Calculated properties

According to AM05, PdPt5Ge3 (#38) (remark: doubtful: it includes the strain energy of another functional's geometry) has an E_form of -0.38 eV atom⁻¹.
At the PET-OMAD-S (machine-learned potential) level, LiInSnTe3Se (P1) shows an E_form of -0.42 eV atom⁻¹.
According to SevenNet-0 (machine-learned potential), Cr3Si-type Ti3Pt has an E_form of -0.67 eV atom⁻¹.
According to GGA-PBEsol, Zr5C2N3 (#187) has an E_form of -1.01 eV atom⁻¹.
At the r²SCAN level, Ca2Pd2In (#71) shows an E_form of -0.75 eV atom⁻¹.
At the GGA-PBEsol level, Fe3RuAl8 (#71) (remark: doubtful: it relaxed to a cell whose proportions differ from the given one's by over 8%) shows an E_form of -0.44 eV atom⁻¹.
At the BEEF-vdW level, HfZrPb (#129) shows an E_form of -0.04 eV atom⁻¹.
According to SCAN, TiNbCAs (#187) has an E_form of -0.89 eV atom⁻¹.
According to HSE06, Ti2MoPd (#225) (remark: doubtful: it includes the strain energy of another functional's geometry) has an E_form of -0.43 eV atom⁻¹.
At the r²SCAN level, Ca2ZnSi (Amm2) shows an E_form of -0.43 eV atom⁻¹.
At the GGA-PBEsol level, Tl2AgIrCl6 (#164) shows an E_form of -0.73 eV atom⁻¹.
At the GGA-PBEsol level, Sc3NiIn2 (#123) shows an E_form of -0.51 eV atom⁻¹.